Simulation summary

[MACE-MPA-0 (machine-learned potential)] Pd2Co3 intermetallic (space group R-3m, rhombohedral): mean atomic volume = 13.0 Å3/atom
[EAM (force field)] PtCu4 intermetallic (space group Immm, orthorhombic), +2.4% (001) biaxial strain (remark: doubtful: it relaxed to a cell whose proportions differ from the given one's by over 8%): mean atomic volume = 12.2 Å3/atom
[PBE] LaYO3 (space group P3m1), +4.5% biaxial strain in the (10-10) plane: direction-averaged hole mass m_h (harmonic mean) = 1.829 m_e, elastic strain energy = 10.93 meV/atom, mean in-plane stress σ_∥ (positive = tensile) = 2.484 GPa
[PET-OMAD-S (machine-learned potential)] Nb4CN2 (space group I4/mmm, tetragonal), under biaxial strain of +1.5% in the (001) plane, other dimensions fixed: elastic strain energy = 10.39 meV/atom, mean in-plane stress σ_∥ (positive = tensile) = 8.914 GPa
[BLYP] ordered Hg0.8Zn0.2Se (space group R3m, rhombohedral), +0.5% (0001) biaxial strain: computed E_gap = 0.00 eV
[PBEsol] cubic pyrochlore bismuth pyrotitanate: computed direct gap E_g,dir = 2.645 eV [measured: band gap = 2.9 eV (powder)]
[B3LYP] ordered In0.25Ga0.75Te0.25Se0.75 (space group P3m1, trigonal), under uniaxial strain of +1% in the [11-20] direction (remark: doubtful: the step to a band edge, which was taken from another method's bands, may not hold here): computed E_gap = 0.75 eV
[PBE] CaTi2Ga2 intermetallic (space group P4/nmm, tetragonal), in the unit cell of CaTi2Pb2 (remark: doubtful): N(E) within ~0.2 eV of E_F = 1.179 states/eV per atom, spin polarisation in the vicinity of the Fermi level = 11.06 %
[PBE] yttrium scandium indium nitride YScInN3 (space group P3m1, trigonal), -1.5% (0001) biaxial strain: lattice strain perpendicular to the (0001) planes = 0.786 %
[GW (G₀W₀@PBE)] BC2N (space group P2221, orthorhombic), under 2 GPa: computed direct gap E_g,dir = 3.545 eV
[PBEsol] barium titanium molybdenum oxide Ba2TiMoO6 (space group P4/mmm, tetragonal), under uniaxial strain of -3.6% in the [110] direction: mean atomic volume = 12.6 Å3/atom
[RPBE] ordered AlP0.5As0.5 (space group Pm, monoclinic): m_e* = 0.32 m_e
[PBEsol] ordered ZnS0.75Se0.25 (space group P3m1, trigonal) (remark: without LO-TO splitting): top zone-centre optical mode = 335 cm⁻¹
[HSE03] LuTaS2Se2, 2D slab: computed direct gap E_g,dir = 0.290 eV
[r2SCAN+D3(BJ)] ordered Hf0.6Zr0.4STe (space group P3m1, trigonal), +0.5% (0001) biaxial strain: elastic strain energy = 0.388 meV/atom, mean in-plane stress σ_∥ (positive = tensile) = 0.522 GPa
[mBJ] Zn4STe2Se (space group Pmm2): direction-averaged hole mass m_h (harmonic mean) = 0.370 m_e
[LDA] ordered In0.25Ga0.75Se0.5S0.5 (space group P3m1, trigonal), under uniaxial strain of +3% in the [1-100] direction: mean atomic volume = 23.4 Å3/atom
[PBE] Gd2SeP (space group R-3m, rhombohedral) (remark: doubtful): N(E) within ~0.2 eV of E_F = 0.527 states/eV per atom
[LAK] calcium hafnium tin oxide Ca2HfSnO6 (space group C2/m, monoclinic) (remark: doubtful): m_e* = 0.57 m_e
[PBEsol] zirconium niobium nitride ZrNb2N3 (space group P4/mmm, tetragonal): mean atomic volume = 10.9 Å3/atom
[PBEsol] ordered InP0.25As0.75 (space group I-42m, tetragonal): ΔE_f = -0.21 eV atom⁻¹
[PBE] wurtzite GaAs (space group P63mc), -3% biaxial strain in the (0001) plane: lattice strain perpendicular to the (0001) planes = 1.123 %
[rev-vdW-DF2] Ge2Ga2Te5 (space group P-3m1, trigonal), -2% (0001) biaxial strain: lattice strain perpendicular to the (0001) planes = 1.982 %
[vdW-DF-C09] B2 WMo (space group Pm-3m) (remark: without LO-TO splitting): top zone-centre optical mode = 191 cm⁻¹
[LDA] H4NF (space group P63mc), +0.5% biaxial strain in the (0001) plane (remark: doubtful): direction-averaged hole mass m_h (harmonic mean) = 5.357 m_e
[r2SCAN] PtCo3Ge2Si2 (space group Pm), at 12 GPa (remark: doubtful: the average over energy may be far from the value at the Fermi level itself, and can even change the other way): N(E) within ~0.2 eV of E_F = 0.304 states/eV per atom
[MACE-MPA-0 (machine-learned potential)] ordered Ba0.5Sr0.5ZrO3 (space group Pmm2, orthorhombic), under uniaxial strain of -1.5% in the [001] direction: elastic strain energy = 2.326 meV/atom, uniaxial stress (+ tensile, − compressive) = -3.426 GPa
[HSE06] In6PAs5 (space group P3m1, trigonal): computed direct gap E_g,dir = 0.504 eV
[PBEsol] lanthanum yttrium aluminum oxide LaYAl2O6 (space group I-42m, tetragonal): mean atomic volume = 10.5 Å3/atom
[PBEsol] cobalt monogermanide (space group F-43m, cubic): mean atomic volume = 17.5 Å3/atom
[PBEsol] HfSiC2 (space group P63mc, hexagonal), under uniaxial strain of -3% in the [11-20] direction: elastic strain energy = 9.120 meV/atom, uniaxial stress (+ tensile, − compressive) = -7.651 GPa
[GFN1-xTB (tight binding)] SbB5N6 (space group Amm2, orthorhombic): lowest zone-center optical phonon frequency (negative if imaginary) = -580.1 cm⁻¹